DFT results

A surface Mo atom (bonded to 10 Mo, and to C and In of the adsorbate; level with the adsorbate-free surface's top heavy atom) beside the adsorbed product of the step InMe3 → InMe2* + Me* on adsorbate-free Mo (110) facet (coverage 0.89 per nm²) was studied in r²SCAN ΔSCF on r²SCAN+rVV10 geometries (remark: its lab check passed, but had no case like this; the product may have lower forms), where its Mo 3d5/2 BE (vs. EF, one-point calibration to experiment) equals 227.71 eV, its Mo 3d5/2 chemical shift referenced to the substrate's own Mo 3d5/2 line equals -0.19 eV, its initial-state contribution to the substrate-referenced molybdenum 3d5/2 binding-energy shift equals -0.07 eV and its ΔBE_final(Mo 3d5/2) vs. substrate peak equals -0.12 eV.